{"compound": "Co1 Ge2 Pd1 Si2", "space_group": "R3m, No. 160", "system": "point defect Al_Si (4-fold site), site fraction 1/8", "method": "DFT-HSE06", "mean density of states in a window of roughly ±0.4 eV centred on EF [states/eV per atom]": 0.205}
{"compound": "C1 Ga4 N3 Zr8", "space_group": "P-3m1, No. 164", "system": "neutral point defect C_i, 48-site supercell", "method": "DFT-HSE06", "mean density of states in a window of roughly ±0.4 eV centred on EF [states/eV per atom]": 0.317}
{"compound": "Hf1 Ni6 Ta1", "space_group": "P-6m2, No. 187", "system": "neutral point defect V_Ni (site 2 of 2), 24-site supercell", "method": "vdW-DF-cx", "mean density of states in a window of roughly ±0.4 eV centred on EF [states/eV per atom]": 0.512}
{"compound": "Au1 Ba2 Ge3 In4", "space_group": "C222, No. 21", "system": "point defect Ga_Ge (4-fold site), site fraction 1/9", "method": "DFT-PBEsol", "mean density of states in a window of roughly ±0.4 eV centred on EF [states/eV per atom]": 0.386}
{"compound": "Al1 Au2 Ba1 Sn1", "space_group": "Cmme, No. 67", "system": "point defect Si_Sn, site fraction 1/6", "method": "DFT-PBEsol", "mean density of states in a window of roughly ±0.4 eV centred on EF [states/eV per atom]": 0.482}
{"compound": "Ge1 Ti3", "space_group": "Pm-3n, No. 223", "system": "point defect Ga_Ge, site fraction 1/8", "method": "DFT-PBEsol", "mean density of states in a window of roughly ±0.4 eV centred on EF [states/eV per atom]": 1.382}
{"compound": "plutonium trihydride (PuH3)", "space_group": "P-3m1, No. 164", "method": "DFT-HSE06", "mean density of states in a window of roughly ±0.4 eV centred on EF [states/eV per atom]": 0.015, "largest local magnetic moment (spin contribution) [μB]": 4.052}
{"compound": "Mg2 Pd3 Si1", "space_group": "R-3m, No. 166", "method": "SCAN+rVV10", "mean density of states in a window of roughly ±0.4 eV centred on EF [states/eV per atom]": 0.250}